{"formula": "RuSeF", "sg": "P3m1", "case": "on the lattice of RuSF", "xc": "PBEsol", "remark": "doubtful: the run may have ended in a false, metastable or unconverged electronic or spin state", "density of states within about 0.2 eV of the Fermi level [states/eV per atom]": 1.736, "mean Fermi velocity [10⁵ m/s]": 1.193, "largest spin moment on one atom [μB]": 0.000}